{"formula": "bare noncrystalline HfO2", "case": "tetrakis(dimethylamido)hafnium adsorbed on a full inhibitor layer of aniline (bound by aniline → C6H6N* + H*; 1.7 per nm²), less one molecule per cell,, 1.19 nm² cell", "xc": "rev-vdW-DF2//r2SCAN+rVV10", "remark": "not checked against measurements; one patch of a glass that a learned potential made; the reference layer relaxed to a lower form", "molecular ΔE_ads (negative for binding) [eV]": -2.56}
{"formula": "clean (110) surface of tungsten", "case": "reaction [C4H9S]* + MoOF4 → F* + [C4H9S]MoOF3* at a full inhibitor layer of butanethiol (bound by BuSH → C4H9S* + ½ H2; 6.1 per nm²), 1.48 nm² cell, gas at 10 Pa", "xc": "transition-state theory on r2SCAN+rVV10", "remark": "not checked against measurements; from a constrained structure, not a true saddle; the adsorbed precursor is ionized, so this holds only at about one per cell; the separated products may be too high; the top may be a constrained point on the way into the layer; with estimated vibrations", "log10 of the site-normalised net rate (s⁻¹) at 250 °C, parallel reactions not considered": -7.9, "log10 of the site-normalised net rate (s⁻¹) at 400 °C, parallel reactions not considered": -6.3, "log10 of the site-normalised net rate (s⁻¹) at 550 °C, parallel reactions not considered": -5.3}
{"formula": "clean TiN(100) surface", "case": "reaction Ru(EtCp)2 → C14H17Ru* + H* (by C-H scission, on the surface's metal atoms; Ru(EtCp)2 = bis(ethylcyclopentadienyl)ruthenium) at a full inhibitor layer of octylphosphonic acid (bound by OctPO3H2 → PC8H18O3* + ½ H2; 5.0 per nm²), less one molecule per cell,, 1.78 nm² cell, gas at 10 Pa", "xc": "transition-state theory on r2SCAN+rVV10", "remark": "not checked against measurements; a lower path may exist; from a constrained structure, not a true saddle; its electronic state is in doubt; with estimated vibrations", "activation energy for reaction out of the adsorbed state from the Arrhenius equation at 250 °C [eV]": 3.47, "log10 of the first-order pre-exponential factor for reaction of the adsorbed species in s⁻¹ at 250 °C": 13.5, "lg(k/s⁻¹) for the reaction starting from the adsorbed state, 250 °C": -20.0}
{"formula": "amorphous SiO2 with 4.1 OH per nm²", "case": "reaction O-H* + Ru(EtCp)2 → O-Ru(EtCp)* + EtCpH (Ru(EtCp)2 = bis(ethylcyclopentadienyl)ruthenium) at a full inhibitor layer of tris(dimethylamino)(methyl)silane (bound by SiMe(NMe2)3 + H* → SiC5H15N2* + C2H7N; 1.4 per nm²), less one molecule per cell,, 1.45 nm² cell, gas at 10 Pa", "xc": "transition-state theory on ωB97M-V//r2SCAN+rVV10", "remark": "not checked against measurements; one patch of a glass that a learned potential made; the slab has a lower form; with estimated vibrations", "log10 of the rate coefficient for desorption of the gaseous product in s⁻¹ at 250 °C": 1.8, "log10 of the reactive sticking coefficient at 250 °C": -16.0}
{"formula": "bare amorphous Al2O3", "case": "reaction [C6H5N]H* + Ru(EtCp)2 → [C6H5N]Ru(EtCp)* + EtCpH (Ru(EtCp)2 = bis(ethylcyclopentadienyl)ruthenium) at a full inhibitor layer of aniline (bound by aniline → C6H6N* + H*; 2.7 per nm²), less one molecule per cell,, 1.11 nm² cell", "xc": "r2SCAN+rVV10", "remark": "one patch of a glass that a learned potential made", "reacting H–C bond distance at the saddle point [angstrom]": 1.36, "reacting Ru–N bond distance at the saddle point [angstrom]": 2.26, "reacting N–H bond distance at the saddle point [angstrom]": 1.39, "shortest of 5 reacting Ru–C distances in the TS geometry [angstrom]": 2.13, "longest reacting Ru–C bond distance in the transition-state structure, of 5 [angstrom]": 3.17}
{"formula": "a-MoO3 surface (4.1 OH nm⁻²) representing the native oxide of molybdenum", "case": "reaction [C5H4N]H* + HfCl4 → [C5H4N]HfCl3* + HCl at a full inhibitor layer of pyridine (bound by pyridine → C5H4N* + H*; 2.0 per nm²), 1.46 nm² cell, gas at 10 Pa", "xc": "transition-state theory on r2SCAN+rVV10", "remark": "not checked against measurements; from a constrained structure, not a true saddle; its electronic state is in doubt; one patch of a glass that a learned potential made; with estimated vibrations", "lg(k/s⁻¹) for the reaction starting from the adsorbed state, 250 °C": -8.7}
{"formula": "clean (0001) surface of ruthenium", "case": "reaction [C4H9S]* + HfCp2Me2 → Me* + [C4H9S]Hf(C5H5)2Me (HfCp2Me2 = bis(cyclopentadienyl)dimethylhafnium) at a full inhibitor layer of butanethiol (bound by BuSH → C4H9S* + ½ H2; 5.7 per nm²), 1.57 nm² cell", "xc": "r2SCAN+rVV10", "remark": "not checked against measurements; an inhibitor lifts off the surface, over an unknown barrier; from a constrained structure, not a true saddle", "apparent activation energy relative to the separated reactants [eV]": 6.12, "energy barrier with respect to the adsorbed state [eV]": 6.68}
{"formula": "2×1 reconstruction of Si(100) with one NH2 and one H coadsorbed on each dimer and NH2 at the same end of every dimer in a row", "case": "tetrakis(ethylmethylamido)hafnium adsorbed, 1.18 nm² cell, gas at 10 Pa", "xc": "transition-state theory on ωB97M-V//r2SCAN+rVV10", "remark": "not checked against measurements; crowded by its periodic images", "log₁₀ of the equilibrium fractional surface coverage of the undissociated molecule at 250 °C, reactions excluded": -7.3}
{"formula": "bare Cu(111)", "case": "reaction Hf(NMe2)4 → Hf(NMe2)3* + NMe2* (Hf(NMe2)4 = tetrakis(dimethylamido)hafnium) at a full inhibitor layer of butanoic acid (bound by nPrCOOH → C4H7O2* + ½ H2; 6.1 per nm²), less one molecule per cell,, 1.48 nm² cell, gas at 10 Pa", "xc": "transition-state theory on optB88-vdW//r2SCAN+rVV10", "remark": "not checked against measurements; a higher saddle may lie on the way; a surface atom is drawn up, over an unknown barrier; an unconfirmed saddle; the inhibitors move aside, over an unknown barrier; the product can fall back, so it assumes a further step that takes 1 s; with estimated vibrations", "log10 of the site-normalised net rate (s⁻¹) at 150 °C, parallel reactions not considered": -40.8, "log10 of the site-normalised net rate (s⁻¹) at 250 °C, parallel reactions not considered": -36.6, "log10 of the site-normalised net rate (s⁻¹) at 350 °C, parallel reactions not considered": -33.6}
{"formula": "amorphous Si3N4 with 4.3 NH2 and 4.3 NH per nm², carrying the product of N-H* + CoCp2 → N-Co(C5H5)* + CpH", "case": "reaction Co(C5H5)* + H2 → CoH(C5H5)* + H* (with that H on an atom that held the fragment), 1.16 nm² cell, gas at 10 Pa", "xc": "transition-state theory on ωB97M-V//r2SCAN+rVV10", "remark": "not checked against measurements; a bond of the adsorbed molecule is much longer than in the gas; includes a rearrangement of the surface; its edge-sharing tetrahedra may be unusually reactive; one patch of a glass that a learned potential made; the precursor's own reaction is doubtful; the product can fall back, so it assumes a further step that takes 1 s; the reference surface relaxed to a lower form; the slab has a lower form", "log10 of the site-normalised net rate (s⁻¹) at 150 °C, parallel reactions not considered": -3.9, "log10 of the site-normalised net rate (s⁻¹) at 250 °C, parallel reactions not considered": -5.1, "log10 of the site-normalised net rate (s⁻¹) at 350 °C, parallel reactions not considered": -6.0, "log10 of the site-normalised net rate (s⁻¹) at 450 °C, parallel reactions not considered": -6.6}
{"formula": "hydroxylated rutile SnO2(110), with 4.7 terminal OH and 4.7 bridging OH per nm²", "case": "reaction O-H* + MoCl5 → O-MoCl4* + HCl, 1.29 nm² cell, gas at 10 Pa", "xc": "transition-state theory on rev-vdW-DF2//r2SCAN+rVV10", "remark": "this method missed its lab check on sticking probabilities; includes a surface proton's move; other bonds change too; sensitive to the slab's thickness; the saddle may be that of another motion", "activation energy for reaction out of the adsorbed state from the Arrhenius equation at 250 °C [eV]": 0.70, "lg(k/s⁻¹) for the reaction starting from the adsorbed state, 250 °C": 6.5}